Calculated properties

HSE06 predicts that Zn substituting for Ag (next to 8 Ag and 4 Au) in AuAg2 (space group Fddd) (1 in 16) has a density of states N(E) averaged over approximately EF ± 0.4 eV of 0.242 states/eV per atom.
HSE06 predicts that an As-on-Fe substitution (As_{Fe}) in L12 FePd3 (1 out of 8) has a density of states N(E) averaged over approximately EF ± 0.4 eV of 0.394 states/eV per atom, a spin polarisation in the vicinity of the Fermi level of -32.73 %, a net spin magnetic moment per cell of 31.74 μ_B and a highest spin magnetic moment among all atomic sites of 3.868 μ_B.
SOGGA11 gives Lu substituting for Y (5-fold site) in Y5Ir3 (space group Cc) (1 in 20) a density of states N(E) averaged over approximately EF ± 0.4 eV of 0.699 states/eV per atom.
r2SCAN predicts that a neutral missing Si atom (v_{Si}) (site 1 of 7) in orthorhombic ordered Sn0.3Si0.7 (space group Imm2) (30-atom simulation cell) has a density of states N(E) averaged over approximately EF ± 0.4 eV of 0.193 states/eV per atom.
HSE06 predicts that Au substituting for Mo in A15 Mo3Ge (space group Pm-3n) (1 in 24) has a density of states N(E) averaged over approximately EF ± 0.4 eV of 0.423 states/eV per atom.
PBEsol predicts that neutral Sc on the Al site (Sc_{Al}) in rhombohedral Sc2MoAl3 (space group R-3m) (24-atom simulation cell) has a density of states N(E) averaged over approximately EF ± 0.4 eV of 0.827 states/eV per atom.
PBEsol gives Zr substituting for Ti (next to 12 Co, 2 Ta and 2 Ti) in Ti2TaMoCo8 (space group Pmm2) (1 in 4) a density of states N(E) averaged over approximately EF ± 0.4 eV of 1.466 states/eV per atom, a spin polarisation in the vicinity of the Fermi level of -8.77 % and a highest spin magnetic moment among all atomic sites of 0.361 μ_B.
PBEsol gives A15 V3Pd a density of states N(E) averaged over approximately EF ± 0.4 eV of 1.337 states/eV per atom.